Calculated properties

Au₃TaSe₄ (space group P4̄3m), neutral Se-on-Au antisite (Se_Au), 32-atom supercell, elemental reference states
functional: GGA-PBEsol
defect formation energy: 2.55 eV